DFT results

formula, symmetry, system, functional, mean radial displacement of the defect's first coordination shell (positive outward) [Å], largest displacement magnitude among host-lattice atoms [Å]
Zr4C3N, Pm-3m, "neutral missing carbon atom (VC), supercell size: 32 atoms", PBEsol, 0.083, 0.086
AuZn, P63/mmc, "neutral missing gold atom (VAu), supercell size: 32 atoms", PBEsol, -0.140, 0.162